Simulation summary

SevenNet-0 (machine-learned potential) gives Mn3HgS2Se2 (space group #160) (remark: not the ground state) an enthalpy of formation of -0.35 eV atom⁻¹.
HSE06 predicts that Sc4S3O4 (space group #38) (remark: doubtful: it includes the strain energy of another functional's geometry) has an enthalpy of formation of -2.91 eV atom⁻¹.
r2SCAN gives GaPTe2 (space group #166) an enthalpy of formation of 0.10 eV atom⁻¹.
r2SCAN gives Sn5S4Te (space group #12) an enthalpy of formation of -0.37 eV atom⁻¹.
PET-OMat-S (machine-learned potential) gives TaNbSi2As2 (space group P4mm) an enthalpy of formation of -0.55 eV atom⁻¹.
r2SCAN predicts that Co4As4SeS3 (space group #146) has an enthalpy of formation of -0.46 eV atom⁻¹.
optPBE-vdW gives SnHfSiGeO7 (space group #1) an enthalpy of formation of -2.56 eV atom⁻¹.
rVV10 gives Mo3S3Se2Te (space group P3m1) an enthalpy of formation of -0.68 eV atom⁻¹.
r2SCAN gives Rb4SnPbAs4 (space group #23) an enthalpy of formation of -0.49 eV atom⁻¹.
PET-OMat-S+D3(BJ) (machine-learned potential) gives Al3B2As5 (space group Imm2) an enthalpy of formation of -0.11 eV atom⁻¹.
r2SCAN predicts that BaSrZnF6 (space group #44) has an enthalpy of formation of -3.52 eV atom⁻¹.
rSCAN predicts that SnHgBe2Te4 (space group #156) (remark: doubtful: it includes the strain energy of another functional's geometry) has an enthalpy of formation of -0.19 eV atom⁻¹.
HSE06 predicts that MgAl2TiO6 (space group #148) (remark: doubtful: it includes the strain energy of another functional's geometry) has an enthalpy of formation of -3.04 eV atom⁻¹.
r2SCAN predicts that Sn3S3Se2Te (space group #156) (remark: doubtful: it includes the strain energy of another functional's geometry) has an enthalpy of formation of -0.38 eV atom⁻¹.
vdW-DF3-opt2 gives Cs2Te5 (space group C2/m) an enthalpy of formation of -0.60 eV atom⁻¹.
LDA predicts that CaZr2Ir2 (space group #139) has an enthalpy of formation of -0.66 eV atom⁻¹.
PBEsol predicts that CaIn2Te4 (space group Cccm) has an enthalpy of formation of -0.65 eV atom⁻¹.
PBEsol predicts that Ta2GeP (space group #7) has an enthalpy of formation of -0.54 eV atom⁻¹.
PET-OMat-S (machine-learned potential) predicts that Heusler HfPd2In has an enthalpy of formation of -0.68 eV atom⁻¹.
SevenNet-0 (machine-learned potential) predicts that Sc3NbN4 (space group #65) has an enthalpy of formation of -1.78 eV atom⁻¹.
LDA predicts that LiSe8 (space group #12) has an enthalpy of formation of -0.06 eV atom⁻¹.
optB88-vdW gives Lu2S2Te (space group #71) an enthalpy of formation of -2.01 eV atom⁻¹.
PET-OMat-S (machine-learned potential) predicts that Pd9In2Sn (space group #164) has an enthalpy of formation of -0.47 eV atom⁻¹.
SCAN+rVV10 gives SrAgLaIn (space group P4mm) an enthalpy of formation of -0.47 eV atom⁻¹.
HSE06 gives Sc6Cu4AlIn (space group I4/mmm) an enthalpy of formation of -0.37 eV atom⁻¹.
rev-vdW-DF2 predicts that ZnGeSe2 (space group #160) has an enthalpy of formation of -0.40 eV atom⁻¹.
PBEsol predicts that WRuIr2 (space group #40) has an enthalpy of formation of -0.34 eV atom⁻¹.
r²SCAN+D3(BJ)-ATM predicts that AgHg2I5 (space group P1) (remark: doubtful: it includes the strain energy of another functional's geometry) has an enthalpy of formation of -0.52 eV atom⁻¹.
AM05 gives InB4P5 (space group #160) (remark: doubtful: it includes the strain energy of another functional's geometry) an enthalpy of formation of -0.20 eV atom⁻¹.
LAK gives Al3NP2 (space group #115) (remark: doubtful: it includes the strain energy of another functional's geometry) an enthalpy of formation of -0.77 eV atom⁻¹.
HSE06 gives Mg6SnPbNF (space group F-43m) an enthalpy of formation of -0.72 eV atom⁻¹.
RPA@r²SCAN predicts that orthorhombic RuB2 (remark: doubtful: it includes the strain energy of another functional's geometry) has an enthalpy of formation of -0.25 eV atom⁻¹.